Relaxed structures from a DFT study of these cases:
- MoCl5 adsorbed on a full inhibitor layer of butyltrihydroxysilane (bound by Si(nBu)(OH)3 → SiC4H11O3* + ½ H2; 5.2 per nm²) on bare Mo(110)
- the reaction [C4H11O3Si]H* + MoCl5 → [C4H11O3Si]MoCl4* + HCl at a full inhibitor layer of butyltrihydroxysilane (bound by Si(nBu)(OH)3 → SiC4H11O3* + ½ H2; 5.2 per nm²) on bare Mo(110)
- the reaction MoCl5 → MoCl4* + Cl* at a full inhibitor layer of butyltrihydroxysilane (bound by Si(nBu)(OH)3 → SiC4H11O3* + ½ H2; 5.2 per nm²) on bare Mo(110)
- MoCl5 adsorbed on a full inhibitor layer of butyltrihydroxysilane (bound by Si(nBu)(OH)3 → SiC4H11O3* + ½ H2; 5.2 per nm²), less one molecule per cell, on bare Mo(110)
- the reaction MoCl5 → MoCl4* + Cl* at a full inhibitor layer of butyltrihydroxysilane (bound by Si(nBu)(OH)3 → SiC4H11O3* + ½ H2; 5.2 per nm²), less one molecule per cell, on bare Mo(110)

They can include metastable forms and reference structures, such as a clean host or a free molecule. Learned potentials proposed many of the starting structures, and made any amorphous part.

A slab (C32H88Mo88O24Si8), relaxed in r2SCAN+rVV10 with the first 44 atoms held:
240
Lattice="12.9631 0 0 -6.1003 11.8623 0 0 0 30" pbc="T T F"
Mo 6.482 0 6
Mo 9.15 0.539 6
Mo 11.819 1.078 6
Mo 1.525 1.618 6
Mo 4.194 2.157 6
Mo 6.863 2.696 6
Mo 9.532 3.235 6
Mo -0.762 3.774 6
Mo 1.906 4.314 6
Mo 4.575 4.853 6
Mo 7.244 5.392 6
Mo -3.05 5.931 6
Mo -0.381 6.47 6
Mo 2.288 7.01 6
Mo 4.957 7.549 6
Mo 7.625 8.088 6
Mo -2.669 8.627 6
Mo 0 9.166 6
Mo 2.669 9.706 6
Mo 5.338 10.245 6
Mo -4.957 10.784 6
Mo -2.288 11.323 6
Mo 0 0 8.223
Mo 2.669 0.539 8.223
Mo 5.338 1.078 8.223
Mo 8.007 1.618 8.223
Mo 10.676 2.157 8.223
Mo 0.381 2.696 8.223
Mo 3.05 3.235 8.223
Mo 5.719 3.774 8.223
Mo 8.388 4.314 8.223
Mo -1.906 4.853 8.223
Mo 0.763 5.392 8.223
Mo 3.431 5.931 8.223
Mo 6.1 6.47 8.223
Mo 8.769 7.01 8.223
Mo -1.525 7.549 8.223
Mo 1.144 8.088 8.223
Mo 3.813 8.627 8.223
Mo 6.482 9.166 8.223
Mo -3.813 9.706 8.223
Mo -1.144 10.245 8.223
Mo 1.525 10.784 8.223
Mo 4.194 11.323 8.223
Mo 9.141 0.535 10.445
Mo 11.825 1.085 10.422
Mo 1.519 1.623 10.424
Mo 4.184 2.126 10.448
Mo 9.525 3.237 10.433
Mo -0.77 3.79 10.448
Mo 1.911 4.324 10.43
Mo 4.953 7.548 10.423
Mo -4.942 10.807 10.446
Mo 0.367 11.85 10.44
Mo 6.845 2.692 10.482
Mo 4.584 4.844 10.462
Mo 7.248 5.393 10.466
Mo -3.051 5.945 10.468
Mo -0.376 6.48 10.478
Mo 2.305 7.038 10.488
Mo 7.642 8.112 10.464
Mo -2.652 8.646 10.482
Mo 0.015 9.164 10.501
Mo 2.66 9.704 10.504
Mo 5.334 10.23 10.461
Mo -2.283 11.305 10.466
Mo 0.001 0.067 12.549
Mo 10.668 2.225 12.548
Mo 2.985 3.201 12.502
Mo 0.88 5.358 12.52
Mo 6.159 6.469 12.533
Mo 6.46 9.204 12.546
Mo 5.346 1.065 12.586
Mo 8.031 1.599 12.605
Mo 0.287 2.689 12.578
Mo 8.402 4.384 12.607
Mo 3.523 5.942 12.62
Mo -1.469 7.53 12.605
Mo 1.561 10.743 12.615
Mo 4.273 11.429 12.588
Mo 2.662 0.542 12.719
Mo 5.689 3.688 12.666
Mo -2.029 4.849 12.659
Mo 8.733 7.132 12.682
Mo -3.809 9.768 12.651
Mo 1.168 8.005 12.786
Mo 3.882 8.535 12.762
Mo -1.071 10.205 12.756
O 2.317 9.365 14.027
O 6.566 4.99 14.17
O -1.557 6.05 14.321
O 5.277 2.275 14.496
O 3.771 11.201 14.625
O 2.893 3.264 14.729
O 0.632 4.763 14.653
O 3.062 0.635 14.767
O 4.51 8.778 14.789
H 3.426 4.096 14.87
O -3.793 9.953 14.866
O -0.733 10.175 14.854
O 7.91 1.838 14.955
H 6.934 2.051 15.014
H 1.385 4.281 15.042
O 4.162 5.49 15.042
O 8.534 7.4 14.974
H 10.214 0.108 15.12
H 11.09 2.159 15.075
H 9.49 4.565 15.144
O 0.509 7.384 15.087
H -3.458 10.861 15.097
H 5.166 8.151 15.223
Si 3.852 1.943 15.28
Si -0.315 5.976 15.349
H 7.56 7.283 15.293
Si 5.799 5.55 15.517
H -1.515 8.789 15.516
H 1.848 11.773 15.524
H 1.247 7.745 15.644
Si 3.3 9.78 15.576
O 10.461 1.771 15.723
H 3.521 5.812 15.729
O 6.158 7.083 15.823
Si -3.679 8.598 15.823
Si 9.028 2.521 16.011
O 9.153 4.139 15.957
O -2.124 8.207 16.031
O 1.682 10.928 15.994
Si -0.007 10.734 16.154
O 5.638 0.44 16.373
O 2.45 8.518 16.452
H 5.942 3.438 16.739
H -1.126 4.333 16.812
H 4.694 11.47 16.796
H 1.45 2.206 16.898
C 6.167 4.478 16.996
C -0.63 5.289 17.038
O 2.503 6.03 16.971
H 5.309 9.874 16.961
C 4.378 10.45 17.039
H 6.074 0.892 17.101
C 3.617 2.292 17.106
H 7.26 4.543 17.051
H 7.335 9.146 17.103
H 3.704 3.379 17.215
H 5.196 7.439 17.17
H 0.362 5.006 17.412
C -4.585 8.972 17.394
H 2.155 0.779 17.615
C 2.228 1.873 17.597
H 2.591 5.284 17.575
Si 2.941 7.52 17.634
H 8.593 0.885 17.705
C 8.523 1.98 17.705
C -0.375 9.864 17.748
H 4.365 1.868 17.776
H 0.034 8.852 17.752
H -1.462 9.731 17.763
H -4.219 9.946 17.751
H 7.471 2.226 17.876
H -2.468 5.973 17.914
O 4.53 7.542 17.898
C -1.399 5.998 18.147
H 8.163 6.958 18.165
H -1.135 7.059 18.198
C 5.602 4.826 18.377
H 4.507 4.853 18.364
C 8.428 7.957 18.538
C 3.993 10.477 18.512
H 10.421 2.341 18.662
H 5.902 5.837 18.655
H 3.047 11.009 18.66
H -0.212 2.204 18.834
C 9.36 2.534 18.859
H 1.955 3.529 18.941
H 9.26 3.626 18.903
H -3.51 7.879 18.916
H 3.845 9.47 18.898
C 1.931 2.429 18.986
C 0.047 10.623 19.009
H 6.052 10.779 19.011
H -0.279 11.671 18.954
H 0.981 7.4 19.059
H 1.138 10.651 19.09
H 11.169 0.344 19.221
H 5.841 2.834 19.173
C 2.038 7.62 19.25
H 6.457 8.331 19.293
H -1.384 4.275 19.435
C 5.077 11.122 19.374
C 0.592 1.973 19.537
C 6.04 3.869 19.476
C -1.139 5.34 19.498
H 7.125 3.949 19.597
H 0.585 0.893 19.696
H 2.74 2.143 19.669
H -0.062 5.382 19.71
C 7.483 8.329 19.677
H 2.068 8.634 19.654
H 2.462 5.604 19.938
H 7.694 9.357 19.994
H 9.046 0.831 20.121
C 8.982 1.92 20.204
H -1.635 10.066 20.22
C 2.571 6.638 20.299
H -0.281 8.961 20.333
C -0.541 10.023 20.283
H 7.932 2.14 20.422
H 3.647 6.787 20.441
H 0.356 2.457 20.488
H -2.992 5.851 20.484
C -1.918 5.978 20.636
H 7.475 6.353 20.572
H 4.268 3.995 20.714
H -1.723 7.053 20.696
C 5.347 4.138 20.804
C 7.587 7.398 20.877
C 4.946 10.79 20.853
H 5.048 9.712 21.012
H 5.515 5.165 21.135
H 10.912 2.159 21.157
H 3.969 11.087 21.247
C 9.863 2.405 21.345
H 8.556 7.494 21.372
H 9.793 3.489 21.46
H 0.773 6.682 21.475
C -0.059 10.734 21.539
H 5.709 11.29 21.455
H -0.306 11.798 21.507
H 5.709 3.47 21.59
H -1.663 5.537 21.602
C 1.854 6.76 21.639
H 6.813 7.611 21.618
H 1.027 10.654 21.639
H 2.028 7.764 22.041
H 9.581 1.949 22.296
H 2.093 4.701 22.267
H -0.51 10.312 22.439
C 2.3 5.707 22.642
H 3.375 5.772 22.829
H 1.787 5.817 23.598

A slab (C32Cl4H87Mo89O24Si8, net moment 2 μB), relaxed in r2SCAN+rVV10 with the first 44 atoms held:
244
Lattice="12.9631 0 0 -6.1003 11.8623 0 0 0 32.5" pbc="T T F"
Mo 6.482 0 6
Mo 9.15 0.539 6
Mo 11.819 1.078 6
Mo 1.525 1.618 6
Mo 4.194 2.157 6
Mo 6.863 2.696 6
Mo 9.532 3.235 6
Mo -0.762 3.774 6
Mo 1.906 4.314 6
Mo 4.575 4.853 6
Mo 7.244 5.392 6
Mo -3.05 5.931 6
Mo -0.381 6.47 6
Mo 2.288 7.01 6
Mo 4.957 7.549 6
Mo 7.625 8.088 6
Mo -2.669 8.627 6
Mo 0 9.166 6
Mo 2.669 9.706 6
Mo 5.338 10.245 6
Mo -4.957 10.784 6
Mo -2.288 11.323 6
Mo 0 0 8.223
Mo 2.669 0.539 8.223
Mo 5.338 1.078 8.223
Mo 8.007 1.618 8.223
Mo 10.676 2.157 8.223
Mo 0.381 2.696 8.223
Mo 3.05 3.235 8.223
Mo 5.719 3.774 8.223
Mo 8.388 4.314 8.223
Mo -1.906 4.853 8.223
Mo 0.763 5.392 8.223
Mo 3.431 5.931 8.223
Mo 6.1 6.47 8.223
Mo 8.769 7.01 8.223
Mo -1.525 7.549 8.223
Mo 1.144 8.088 8.223
Mo 3.813 8.627 8.223
Mo 6.482 9.166 8.223
Mo -3.813 9.706 8.223
Mo -1.144 10.245 8.223
Mo 1.525 10.784 8.223
Mo 4.194 11.323 8.223
Mo 11.801 1.076 10.446
Mo 4.207 2.152 10.437
Mo 6.87 2.697 10.432
Mo 9.523 3.223 10.446
Mo -0.762 3.772 10.447
Mo 1.92 4.324 10.443
Mo 7.247 5.396 10.448
Mo 2.286 7.014 10.439
Mo -2.671 8.639 10.445
Mo 5.339 10.254 10.446
Mo -4.962 10.783 10.448
Mo -2.298 11.318 10.446
Mo 9.142 0.529 10.451
Mo 1.522 1.61 10.456
Mo 4.591 4.869 10.462
Mo -3.037 5.928 10.456
Mo -0.368 6.491 10.486
Mo 4.946 7.555 10.46
Mo 7.623 8.086 10.453
Mo 0.006 9.163 10.459
Mo 2.666 9.697 10.469
Mo 0.38 11.848 10.473
Mo 3.087 3.198 12.54
Mo 3.757 8.605 12.544
Mo 12.918 0.003 12.575
Mo 5.36 1.077 12.572
Mo 10.695 2.192 12.588
Mo 0.397 2.663 12.611
Mo 5.733 3.802 12.649
Mo 8.429 4.324 12.584
Mo -1.912 4.863 12.597
Mo 0.888 5.346 12.551
Mo 8.747 7.048 12.607
Mo -1.513 7.55 12.584
Mo 6.422 9.183 12.617
Mo -3.842 9.727 12.613
Mo 1.512 10.771 12.634
Mo 2.625 0.532 12.66
Mo 8.008 1.64 12.654
Mo 3.476 5.947 12.674
Mo 6.138 6.502 12.67
Mo -1.201 10.201 12.659
Mo 4.15 11.317 12.707
Mo 1.145 8.094 12.783
O -1.429 6.044 14.264
O 8.054 1.791 14.726
O 3.195 3.089 14.683
O 5.575 3.868 14.695
O -1.147 10.377 14.692
O 5.571 1.057 14.816
O 10.661 2.466 14.822
O 6.263 6.494 14.808
O 0.594 7.793 14.781
O 4.18 11.22 14.815
O 6.692 11.823 14.754
O 2.346 0.542 14.881
O 0.669 2.611 14.916
H 4.183 3.22 14.884
O 8.751 4.281 14.878
O 0.898 5.207 14.852
O 3.755 5.781 14.941
O 8.68 7.133 14.909
O 6.087 9.278 14.863
O -3.988 9.769 14.856
O 1.362 10.921 14.918
H 0.788 0.027 15.022
H 6.316 1.692 14.964
H 7.681 6.875 15.034
H 0.592 3.586 15.08
H 1.831 5.318 15.115
H -3.659 10.665 15.115
H 9.175 5.096 15.191
H 2.212 11.305 15.211
H 11.3 1.902 15.279
Si -0.211 6.473 15.278
H 5.883 8.427 15.299
Si 2.17 2.042 15.447
Si 9.117 2.744 15.436
Si 5.324 5.311 15.422
H -1.55 9.059 15.357
Si -0.162 11.401 15.423
H 3.387 6.549 15.489
Si 5.589 10.779 15.451
O -2.012 8.25 15.736
Si -3.622 8.405 15.749
H 1.863 7.882 15.964
O 2.635 7.495 16.44
H -1.678 6.05 17.107
C -0.593 6.214 17.074
C 2.482 2.486 17.208
H 2.385 3.585 17.18
C 5.51 4.978 17.239
H 7.68 5.128 17.155
H 7.062 10.819 17.247
H -1.664 11.406 17.172
C -0.563 11.451 17.217
H 3.563 2.329 17.341
C 9.142 2.566 17.26
H 5.434 3.889 17.346
C 5.961 10.795 17.256
H 9.273 1.491 17.449
H -0.139 5.277 17.419
H 5.717 1.729 17.511
O 4.863 7.917 17.513
H -0.348 8.315 17.54
C -4.259 8.465 17.475
H 7.613 8.544 17.487
H 8.139 2.801 17.633
H 11.195 3.164 17.645
H 5.713 9.797 17.615
H 3.064 10.439 17.685
H -0.267 10.527 17.723
H 4.698 5.397 17.84
C 6.855 5.446 17.809
H 6.879 6.536 17.8
H 10.021 4.428 17.924
H 8.925 7.477 17.899
Si 3.264 7.998 17.884
H 11.835 0.964 18.03
C 10.19 3.353 18.048
C -0.231 7.347 18.039
C 5.924 0.8 18.06
H 1.536 9.673 18.062
H -3.961 10.535 18.073
H 7.001 0.799 18.252
H 0.677 2.021 18.328
H 0.813 7.244 18.33
H -2.552 9.521 18.299
C 2.601 9.674 18.321
C 5.482 11.796 18.308
H 5.362 7.798 18.351
C -3.642 9.533 18.392
H 4.394 11.759 18.404
C 1.765 1.986 18.456
H 2.018 0.936 18.637
H -2.124 7.386 19.045
O 2.935 6.966 19.102
H 4.093 0.898 19.172
H 7.28 3.867 19.195
C 7.097 4.945 19.225
C -1.063 7.333 19.31
C 5.163 0.803 19.381
H 9.157 5.643 19.389
C 10.168 2.991 19.527
H 1.694 3.838 19.531
H -5.753 11.565 19.536
H 10.312 1.913 19.611
C 2.175 2.86 19.643
H 3.249 3.059 19.568
C 6.133 11.414 19.639
H 6.18 5.077 19.8
H -0.907 6.379 19.814
H -0.79 9.434 19.78
C 2.752 9.983 19.812
H 5.995 10.337 19.769
H 8.687 0.273 19.861
H 5.415 2.88 19.922
H 9.169 3.19 19.927
H -0.745 3.585 19.948
H 7.843 9.185 19.909
C -4.036 9.308 19.851
H 1.065 11.272 19.874
H -0.827 11.685 19.854
C 8.22 5.662 19.951
H 7.945 6.701 20.119
H 3.804 9.977 20.109
H -3.614 8.355 20.179
C 5.606 1.892 20.337
C -0.689 8.456 20.26
C 2.075 11.26 20.282
C -1.752 3.723 20.352
H -1.95 4.794 20.374
H 2.289 9.164 20.371
H 6.677 1.823 20.543
Cl 5.513 7.768 20.478
H -4.002 11.374 20.506
H 0.344 8.344 20.59
C -3.594 10.408 20.801
H -2.509 10.507 20.831
C 11.742 0.248 20.893
H 11.933 1.319 20.874
H 8.413 5.215 20.928
H 10.671 0.105 21.036
C 1.874 2.297 21.019
Mo 3.343 6.703 20.974
H 0.829 2.002 21.115
H 2.489 1.421 21.231
H -1.312 8.454 21.156
H 5.075 1.832 21.289
H 11.221 3.378 21.387
Cl 1.215 5.778 21.37
Cl 4.399 4.833 21.667
H 2.077 3.044 21.785
H -3.937 10.205 21.817
C 1.995 11.362 21.8
H 6.146 11.7 21.77
H 7.683 0.458 22.118
H 1.356 10.571 22.199
H 2.974 11.243 22.267
Cl 3.112 8.109 22.739

A slab (C28Cl5H77Mo89O21Si7, net moment 1.8 μB), relaxed in r2SCAN+rVV10 with the first 44 atoms held:
227
Lattice="12.9631 0 0 -6.1003 11.8623 0 0 0 32.5" pbc="T T F"
Mo 6.482 0 6
Mo 9.15 0.539 6
Mo 11.819 1.078 6
Mo 1.525 1.618 6
Mo 4.194 2.157 6
Mo 6.863 2.696 6
Mo 9.532 3.235 6
Mo -0.762 3.774 6
Mo 1.906 4.314 6
Mo 4.575 4.853 6
Mo 7.244 5.392 6
Mo -3.05 5.931 6
Mo -0.381 6.47 6
Mo 2.288 7.01 6
Mo 4.957 7.549 6
Mo 7.625 8.088 6
Mo -2.669 8.627 6
Mo 0 9.166 6
Mo 2.669 9.706 6
Mo 5.338 10.245 6
Mo -4.957 10.784 6
Mo -2.288 11.323 6
Mo 0 0 8.223
Mo 2.669 0.539 8.223
Mo 5.338 1.078 8.223
Mo 8.007 1.618 8.223
Mo 10.676 2.157 8.223
Mo 0.381 2.696 8.223
Mo 3.05 3.235 8.223
Mo 5.719 3.774 8.223
Mo 8.388 4.314 8.223
Mo -1.906 4.853 8.223
Mo 0.763 5.392 8.223
Mo 3.431 5.931 8.223
Mo 6.1 6.47 8.223
Mo 8.769 7.01 8.223
Mo -1.525 7.549 8.223
Mo 1.144 8.088 8.223
Mo 3.813 8.627 8.223
Mo 6.482 9.166 8.223
Mo -3.813 9.706 8.223
Mo -1.144 10.245 8.223
Mo 1.525 10.784 8.223
Mo 4.194 11.323 8.223
Mo 6.867 2.693 10.443
Mo 1.911 4.309 10.445
Mo 7.241 5.384 10.445
Mo 4.954 7.547 10.432
Mo 7.62 8.079 10.428
Mo -2.675 8.632 10.439
Mo 2.69 9.722 10.448
Mo 5.343 10.254 10.436
Mo -4.962 10.789 10.445
Mo -2.288 11.322 10.441
Mo 6.488 0 10.467
Mo 9.151 0.546 10.451
Mo 11.807 1.075 10.458
Mo 1.521 1.613 10.454
Mo 4.201 2.157 10.451
Mo 9.533 3.228 10.467
Mo -0.76 3.772 10.473
Mo 4.576 4.854 10.452
Mo -3.045 5.928 10.458
Mo -0.397 6.464 10.484
Mo 2.262 7.008 10.475
Mo -0.006 9.156 10.463
Mo 2.662 0.501 12.639
Mo 5.365 1.088 12.598
Mo 10.67 2.165 12.646
Mo 0.42 2.654 12.6
Mo 3.066 3.199 12.58
Mo 8.388 4.313 12.599
Mo 3.473 5.913 12.622
Mo 6.095 6.485 12.613
Mo 8.762 7.022 12.581
Mo 1.229 8.099 12.629
Mo 3.753 8.655 12.555
Mo 6.43 9.162 12.578
Mo -3.846 9.705 12.563
Mo 1.507 10.808 12.615
Mo 6.82 11.843 12.6
Mo 8.019 1.637 12.7
Mo 5.708 3.785 12.682
Mo -1.916 4.829 12.653
Mo 0.862 5.307 12.663
Mo -1.582 7.605 12.674
Mo -1.158 10.235 12.65
Mo 4.183 11.329 12.689
O 0.034 6.979 13.98
H 2.527 8.383 13.961
O 2.55 0.382 14.757
O 5.569 1.006 14.829
O 8.08 1.774 14.801
O 5.529 3.875 14.755
O 8.58 4.325 14.828
O -1.647 5.08 14.787
O 6.143 6.539 14.789
O 8.575 7.06 14.829
O 6.077 9.126 14.793
O -3.982 9.722 14.833
O -1.109 10.297 14.756
O 4.135 11.084 14.753
O 10.621 2.556 14.944
O 3.126 3.029 14.863
O 3.671 5.835 14.874
O 1.387 10.913 14.873
O 6.689 11.632 14.913
H 6.304 1.647 15
O 0.708 2.376 15.001
H 4.124 3.142 14.99
H 11.1 3.433 15.009
O 1.005 4.984 14.953
H 7.572 6.829 14.977
H -3.521 10.585 15.034
H 9.12 5.099 15.069
H 5.89 8.183 15.054
H -1.511 8.894 15.123
H -5.356 11.36 15.102
H -0.042 1.799 15.228
H 0.87 4.032 15.151
H 2.861 5.407 15.208
Si -0.364 5.952 15.238
O -2.019 8.005 15.166
H 2.258 11.232 15.186
Si 5.21 5.339 15.391
Si 5.485 10.557 15.43
Si -0.12 11.357 15.45
Si 2.238 1.778 15.476
Si 9.046 2.844 15.485
Si -3.584 8.284 15.571
H 0.804 8.388 16.221
H 1.93 7.152 16.715
C -0.154 6.578 16.952
C 0.975 7.62 16.989
H 9.803 5.132 17.189
C 5.263 5.246 17.232
C 2.293 1.665 17.316
H 6.177 1.785 17.334
C 9.041 3.084 17.317
H -1.076 7.008 17.348
C 5.493 10.449 17.266
C -0.319 11.513 17.273
C -4.024 8.386 17.35
H 7.859 8.593 17.367
H 2.213 9.922 17.435
H -3.076 10.338 17.433
H -1.409 11.571 17.397
H 6.217 4.78 17.514
H 1.896 0.681 17.603
H 3.347 1.643 17.623
H 8.003 3.281 17.609
H 4.491 4.536 17.56
H 0.098 5.734 17.607
H 4.17 7.064 17.642
H 5.916 7.255 17.645
H 4.954 9.545 17.572
H 6.532 10.288 17.582
H 11.538 0.718 17.671
H -1.973 3.959 17.71
H 3.869 11.796 17.718
H 9.322 2.164 17.836
H 0.499 2.797 17.773
C 9.932 4.237 17.814
H 9.054 7.416 17.842
H -0.018 10.61 17.807
H 7.494 0.793 17.939
C 6.402 0.889 17.931
H 1.974 3.743 17.871
C 5.105 6.584 17.959
C 4.921 11.666 17.999
C 1.549 2.755 18.097
C -3.263 9.49 18.105
C 1.09 8.301 18.343
H -2.275 9.113 18.393
C 2.186 9.357 18.374
H 3.165 8.893 18.513
H 0.121 8.749 18.582
H -4.884 10.563 19.021
H 1.252 7.56 19.134
H 2.053 10.065 19.196
H 4.803 1.123 19.343
C 9.645 4.61 19.267
H 8.595 4.919 19.347
H -2.518 6.637 19.253
C -3.988 10.017 19.343
C 5.901 1.095 19.356
H 6.165 3.253 19.443
C 5.111 6.461 19.481
C 5.029 11.541 19.515
C 1.591 2.519 19.603
H 3.972 4.615 19.698
H 2.988 6.09 19.688
H 1.204 1.513 19.809
H -1.355 5.419 19.751
C -2.407 5.702 19.808
H 6.056 6.004 19.8
H 4.499 10.641 19.844
H -3.342 10.754 19.832
H 6.081 11.394 19.786
H 11.099 1.803 19.935
H 2.635 2.515 19.935
H 9.736 3.713 19.888
H 5.09 7.464 19.919
H 7.895 8.211 19.901
H 6.17 0.229 19.965
H 9.509 1.019 20.028
C 6.441 2.358 20.009
C 3.936 5.658 20.022
H 7.53 2.327 20.08
H -0.261 3.518 20.101
C 10.574 0.892 20.241
H 1.157 4.566 20.194
C -4.384 8.941 20.342
C 0.795 3.553 20.381
H -3.506 8.408 20.708
H -2.619 5.922 20.854
Cl -0.822 9.625 20.947
H 6.056 2.468 21.024
H 3.917 5.665 21.111
H 8.074 9.379 21.204
H 10.667 0.791 21.322
H 0.854 3.386 21.457
Cl 3.123 8.672 21.617
Cl 0.466 6.833 22.005
Cl 1.558 11.446 22.215
Mo 0.988 9.138 22.27
Cl 0.616 9.124 24.466

A slab (C28Cl5H77Mo89O21Si7, net moment 2 μB), relaxed in r2SCAN+rVV10 with the first 44 atoms held:
227
Lattice="12.9631 0 0 -6.1003 11.8623 0 0 0 32.5" pbc="T T F"
Mo 6.482 0 6
Mo 9.15 0.539 6
Mo 11.819 1.078 6
Mo 1.525 1.618 6
Mo 4.194 2.157 6
Mo 6.863 2.696 6
Mo 9.532 3.235 6
Mo -0.762 3.774 6
Mo 1.906 4.314 6
Mo 4.575 4.853 6
Mo 7.244 5.392 6
Mo -3.05 5.931 6
Mo -0.381 6.47 6
Mo 2.288 7.01 6
Mo 4.957 7.549 6
Mo 7.625 8.088 6
Mo -2.669 8.627 6
Mo 0 9.166 6
Mo 2.669 9.706 6
Mo 5.338 10.245 6
Mo -4.957 10.784 6
Mo -2.288 11.323 6
Mo 0 0 8.223
Mo 2.669 0.539 8.223
Mo 5.338 1.078 8.223
Mo 8.007 1.618 8.223
Mo 10.676 2.157 8.223
Mo 0.381 2.696 8.223
Mo 3.05 3.235 8.223
Mo 5.719 3.774 8.223
Mo 8.388 4.314 8.223
Mo -1.906 4.853 8.223
Mo 0.763 5.392 8.223
Mo 3.431 5.931 8.223
Mo 6.1 6.47 8.223
Mo 8.769 7.01 8.223
Mo -1.525 7.549 8.223
Mo 1.144 8.088 8.223
Mo 3.813 8.627 8.223
Mo 6.482 9.166 8.223
Mo -3.813 9.706 8.223
Mo -1.144 10.245 8.223
Mo 1.525 10.784 8.223
Mo 4.194 11.323 8.223
Mo 9.153 0.544 10.443
Mo 4.198 2.157 10.441
Mo 6.864 2.696 10.439
Mo 7.24 5.393 10.439
Mo 4.945 7.548 10.448
Mo 7.622 8.086 10.442
Mo 2.694 9.713 10.439
Mo 5.351 10.26 10.431
Mo -4.96 10.786 10.446
Mo -2.286 11.315 10.448
Mo 11.81 1.077 10.452
Mo 1.527 1.616 10.455
Mo 9.534 3.234 10.457
Mo -0.761 3.773 10.461
Mo 1.91 4.303 10.458
Mo 4.563 4.854 10.468
Mo -3.044 5.94 10.461
Mo -0.396 6.459 10.484
Mo 2.255 6.999 10.48
Mo -2.676 8.636 10.451
Mo -0.012 9.147 10.473
Mo 0.384 11.853 10.459
Mo 3.79 8.64 12.535
Mo 2.692 0.517 12.581
Mo 5.388 1.068 12.6
Mo 8.026 1.642 12.649
Mo 10.674 2.171 12.639
Mo 0.407 2.627 12.594
Mo 5.711 3.784 12.603
Mo 8.389 4.32 12.6
Mo -1.946 4.834 12.637
Mo 6.101 6.47 12.63
Mo 8.751 7.028 12.595
Mo 1.168 8.1 12.619
Mo 6.437 9.158 12.572
Mo -3.848 9.727 12.629
Mo 1.531 10.772 12.593
Mo 6.835 11.822 12.611
Mo 3.069 3.196 12.65
Mo 0.83 5.278 12.667
Mo 3.457 5.904 12.666
Mo -1.601 7.633 12.717
Mo -1.16 10.243 12.677
Mo 4.189 11.322 12.671
H 2.718 7.664 13.714
O 0.02 6.966 14.008
O 8.079 1.753 14.732
O 2.675 0.465 14.801
O 5.672 0.999 14.8
O 3.072 3.029 14.819
O 8.553 4.312 14.849
O -1.749 5.092 14.756
O 6.113 6.49 14.806
O 5.918 9.055 14.767
O -4.06 9.791 14.775
O -1.038 10.343 14.813
O 1.485 10.878 14.772
O 4.155 11.138 14.761
H 6.461 1.599 14.933
O 0.613 2.282 14.9
O 5.548 3.825 14.851
O 0.878 4.9 14.903
O 8.599 7.069 14.856
O 6.792 11.431 14.878
O 10.6 2.561 14.97
H 4.722 3.27 14.969
H 11.048 3.457 15.004
O 3.651 5.697 14.985
H 7.627 6.853 15.022
H -5.361 10.848 14.958
H 0.722 3.955 15.101
H 9.124 5.07 15.078
O -2.047 8.06 15.063
H 5.811 8.113 15.064
H -1.502 8.921 15.112
H 2.39 11.119 15.083
H -3.509 11.383 15.093
H -0.117 1.712 15.191
H 2.969 5.032 15.201
Si -0.44 5.918 15.229
Si 5.472 10.524 15.436
Si 0.027 11.368 15.439
Si 2.174 1.883 15.483
Si 9.011 2.813 15.471
Si 5.209 5.341 15.491
Si -3.612 8.409 15.505
H 0.881 8.508 15.951
H 3.302 8.385 16.363
H 1.88 6.293 16.792
C -0.285 6.333 17.007
C 1.239 8.334 16.975
H 2.703 9.938 16.975
C 2.655 8.856 17.113
H -2.877 10.465 17.22
C 0.294 11.693 17.241
H 7.406 0.266 17.285
H 5.236 1.671 17.275
C 1.989 1.796 17.312
C 8.815 2.889 17.298
C 5.457 5.241 17.311
C 1.116 6.864 17.332
C -3.864 8.522 17.325
C 5.58 10.474 17.274
H 6.522 4.981 17.419
H -1.052 7.025 17.36
H 11.547 0.77 17.544
H 7.728 2.886 17.466
H 0.211 3.031 17.504
H 9.149 5.034 17.472
H -0.467 5.388 17.537
H 5.412 7.401 17.463
H 8.025 8.68 17.494
H 6.647 10.359 17.509
H 1.475 0.855 17.558
H 0.564 8.882 17.641
H 1.715 3.923 17.67
H 4.911 4.388 17.731
H 5.092 9.582 17.676
H 2.972 1.716 17.781
H 9.186 1.971 17.765
H -3.633 7.57 17.813
H 0.362 10.778 17.829
C 5.407 0.791 17.911
C 1.223 2.976 17.93
H 3.953 11.764 17.855
H 4.441 0.285 18.002
C 9.426 4.109 18
H 10.521 4.057 17.957
C -3.05 9.671 17.96
C 5.04 11.714 17.994
C 5.157 6.532 18.085
H 3.048 8.634 18.107
H -2.059 9.293 18.233
H 4.083 6.6 18.278
H 1.329 6.741 18.396
H -4.606 10.839 18.87
H 6.747 1.871 19.207
H 6.992 6.664 19.19
C -3.707 10.298 19.19
C 5.854 1.24 19.298
C 1.111 2.872 19.448
C 5.915 6.646 19.405
H 4.39 2.841 19.491
C 8.965 4.215 19.451
H 7.872 4.256 19.459
C 5.355 11.7 19.485
H -0.676 4.082 19.628
H -3.023 11.046 19.603
H 6.442 11.673 19.62
H 0.642 1.914 19.701
H 9.271 6.354 19.681
H 11.218 1.974 19.772
H 6.154 0.367 19.878
H 2.115 2.841 19.878
H 0.825 4.981 19.875
H 5.668 7.608 19.865
H 8.146 8.584 19.942
H 4.967 10.773 19.919
C 4.758 1.974 20.05
H 9.235 3.296 19.977
H 5.874 4.55 19.981
C 0.33 4.025 20.054
H 9.775 1.022 20.155
C 10.866 1.035 20.212
H 3.912 1.307 20.235
H -2.343 5.376 20.242
C 9.533 5.419 20.183
Cl -0.669 7.622 20.163
Cl 2.105 10.484 20.22
C -4.075 9.309 20.285
C 5.604 5.526 20.385
H 4.541 5.509 20.629
H -3.193 8.769 20.63
Cl 2.549 7.299 20.726
H 5.106 2.332 21.019
H 0.223 3.917 21.135
H -4.498 9.829 21.145
H 9.15 5.482 21.202
H 11.139 1.041 21.268
H 6.157 5.659 21.317
Mo 0.845 8.905 21.288
Cl -0.863 10.505 21.693
Cl 1.156 8.53 23.476
